DFT results

Cs3NbTeS3 (R3m, rhombohedral) was studied in r²SCAN+rVV10, where its energy separation between the two highest valence bands equals 0.00 eV.

Na3Sr2F7 (I4/mmm) was studied in r2SCAN, where its energy separation between the two highest valence bands equals 0.00 eV.

Within r²SCAN+rVV10, Ba3SbP (P21/c) is found to have an energy separation between the two highest valence bands of 0.00 eV.

Within r²SCAN+rVV10, CsCu2Cl3 (Cmcm, orthorhombic) is found to have an energy separation between the two highest valence bands of 0.03 eV.

Within r²SCAN+rVV10, CsRbCuAs (P2_1/m, monoclinic) is found to have an energy separation between the two highest valence bands of 0.56 eV.

RbK2AgF4 (Cmcm, orthorhombic) was studied in r2SCAN, where its energy separation between the two highest valence bands equals 0.00 eV.

Within r2SCAN, ZrAs2O7 (P2_1/c, monoclinic) is found to have an energy separation between the two highest valence bands of 0.00 eV.

Within r2SCAN, Ba2PbAs2O6 (R-3m, rhombohedral) is found to have an energy separation between the two highest valence bands of 0.23 eV.

Within r2SCAN, BaP3 (C2/m) is found to have an energy separation between the two highest valence bands of 1.23 eV.

RbSeS4 (P-1, triclinic) was studied in r²SCAN+rVV10, where its energy separation between the two highest valence bands equals 0.63 eV.

Within r²SCAN+rVV10, KCdIrCl6 (P312, trigonal) is found to have an energy separation between the two highest valence bands of 0.00 eV.

Within r²SCAN+rVV10, Cs2PdI2Cl2 (Cmmm) is found to have an energy separation between the two highest valence bands of 0.29 eV.